DFT results

At the hybrid DFT (HSE06) level, In₅AlAs₂Sb₄ (P3m1) (remark: doubtful: it includes the strain energy of another functional's geometry) shows a ΔH_f of -0.26 eV atom⁻¹.

At the hybrid DFT (HSE06) level, TiNbVBi (I4/mmm) (+1% biaxial strain in the (100) plane) shows a computed band gap of 0.00 eV.

According to DFT (r2SCAN), Hg₄SiGe₃Te₄ (P3m1) (biaxially strained by -0.75% in the (0001) plane) has a lattice parameter along the a axis of 8.317 Å, a unit cell dimension c of 5.656 Å, a ρ of 7.639 g/cm³, a mean nearest-neighbor separation of 2.817 Å, a shortest bond length from Te to its first coordination sphere of 2.718 Å and a longest Te–neighbour distance in the first coordination sphere of 2.857 Å.

According to WC, LaTi₂SnC (P4/mmm) has a total magnetic moment per atom of 0.21 Bohr magnetons per atom.